Simulation summary

According to r2SCAN+rVV10, CsBiBeCl<sub>6</sub> [P3, trigonal] has a theoretical least direct gap of 4.33 eV and a theoretical band gap with spin-orbit coupling of 3.36 eV.
According to r2SCAN, CrNiRhPt [Pmmm] has an interband ε2 (3 eV) of 17 and an interband ε2 (5 eV) of 5.9.
According to r2SCAN+rVV10 shifted to the HSE06 gap, FrRbTl<sub>2</sub>Cl<sub>8</sub> [I-4, tetragonal] has an onset of direct absorption at 1 per μm of 3.85 eV, a theoretical onset above band gap of 0.00 eV, an onset of direct absorption at 10 per μm of 4.17 eV, a direct absorption at 589 nm of 0.00 per μm and an efficiency of an ideal solar cell 0.5 μm thick by direct absorption of 0.2 %.
At the r2SCAN level, KNaSO<sub>4</sub> [P-3m1, trigonal] shows an energy of formation of -1.98 eV/atom.
According to r2SCAN, K<sub>4</sub>(O<sub>2</sub>)F<sub>6</sub> [P-1, triclinic] has a mean Bader charge (K) of 0.89 e, a mean Bader charge (O) of 0.30 e and a mean Bader charge (F) of -0.69 e.
According to r2SCAN, Na<sub>2</sub>CeS<sub>3</sub> [C2/m, monoclinic] has a distance to the next valence band of 0.00 eV.
According to r2SCAN+rVV10, Co<sub>2</sub>PtTe<sub>6</sub> [P-31m, trigonal] has an interband ε2 (0.5 eV) of 20, an interband ε2 (0.75 eV) of 21, an interband ε2 (1 eV) of 21, an interband ε2 (1.25 eV) of 27, an interband ε2 (1.5 eV) of 24 and an interband ε2 (2 eV) of 20.
According to r2SCAN+rVV10, Ga<sub>2</sub>TaNb<sub>2</sub>S<sub>6</sub> [R32, rhombohedral] has a bulk modulus of 39 GPa.
According to r2SCAN, CaGe(SO<sub>4</sub>)<sub>3</sub> [R3c, rhombohedral] has an energy above hull of 4 meV/atom, a cohesive energy of 4.61 eV/atom and a density of 2.92 g/cm³.
At the r2SCAN+rVV10 level, AlSbSeCl4 [I-4] shows a quadrupole coupling size (Sb) of 216 MHz, a highest NQR line (Sb) of 63.7 MHz, a field gradient Vzz (Se) of 7.87 ×10²¹ V/m² and a field gradient's asymmetry (Se) of 0.06.
At the r2SCAN+U level, Sr2CrAmO6 [P21/c] shows a quadrupole coupling size (Cr) of 2.12 MHz and a highest NQR line (Cr) of 1.10 MHz.
According to r2SCAN+rVV10, C<sub>8</sub>H<sub>16</sub>CuN<sub>8</sub>Ni [P-1, triclinic] has a net moment of 0.03 μB/atom.
According to r2SCAN, V2RhGa [I4/mmm] has a field gradient Vzz (Rh) of 2.47 ×10²¹ V/m², a field gradient's asymmetry (Rh) of 0.00, a field gradient Vzz (Ga) of 1.35 ×10²¹ V/m², a field gradient's asymmetry (Ga) of 0.00, a quadrupole coupling size (Ga) of 5.60 MHz and a highest NQR line (Ga) of 2.80 MHz.
At the r2SCAN+U level, NaUCl<sub>5</sub> [C2/c, monoclinic] shows a net moment of 0.00 μB/atom.
At the r2SCAN+rVV10 level, dioxygen monofluoride [Cm, monoclinic] shows an energy of formation of -0.10 eV/atom.
According to r2SCAN, Y<sub>2</sub>NbNi<sub>9</sub> [P4/mmm, tetragonal] has an absorption of a small sphere in water (400 to 700 nm) of 8.8 μm²/μm³ and an absorption of a small sphere in water (700 to 1350 nm) of 2.1 μm²/μm³.
According to r2SCAN, Pd<sub>2</sub>Cu<sub>3</sub>Au<sub>3</sub> [Immm, orthorhombic] has a colour CIELAB (L*) of 83, a colour CIELAB (a*) of 0.00, a colour CIELAB (b*) of 7 and a colour CIELAB (C*) of 7.
According to r2SCAN+rVV10, C<sub>8</sub>H<sub>4</sub>O<sub>6</sub>U [C2/c, monoclinic] has an elastic constant (C11) of 26.3 GPa, an elastic constant (C12) of 13.3 GPa, an elastic constant (C13) of 23.2 GPa, an elastic constant (C22) of 53.9 GPa, an elastic constant (C23) of 41.8 GPa and an elastic constant (C33) of 82.3 GPa.
According to r2SCAN, V<sub>5</sub>Ir<sub>4</sub>Pt [P4/mmm, tetragonal] has an energy of formation of -0.57 eV/atom.
At the r2SCAN+rVV10 shifted to the HSE06 gap level, ordered Cs<sub>0.5</sub>Rb<sub>0.5</sub>S [Pnma, orthorhombic] shows a refractive index at 589 nm (along a) of 1.78, a refractive index at 589 nm (along b) of 1.99 and a refractive index at 589 nm (along c) of 1.78.
At the r2SCAN+U level, CuMg<sub>30</sub>TiO<sub>32</sub> [P4/mmm, tetragonal] shows an electron mass (along c) of 7.8 m_e.
According to r2SCAN+rVV10, Ba<sub>2</sub>SnTe<sub>2</sub>Se<sub>2</sub> [P2<sub>1</sub>/m, monoclinic] has a band centre from the valence band top (filled shells, Te 5s) of -10.38 eV, an electrons per atom (filled shells, Te 5p) of 4.9, a band centre from the valence band top (filled shells, Te 5p) of -1.64 eV, an electrons per atom (filled shells, Se 4p) of 5.0 and a band centre from the valence band top (filled shells, Se 4p) of -2.22 eV.
According to r2SCAN+U, NbVO4 [C2] has an electron density of states mass of 1.2 m_e, an effective density of conduction states at 300 K of 3.1e+19 per cm³, a distance to the next conduction band of its spin of 0.81 eV, a distance to the conduction bottom of the other spin of 0.03 eV, a hole mass of 1.2 m_e and a hole density of states mass of 0.95 m_e.
At the r2SCAN level, SrGa [Cmcm] shows a nearest neighbours (Ga–Ga) of 2.56 Å and a nearest neighbours (Sr–Ga) of 3.34 Å.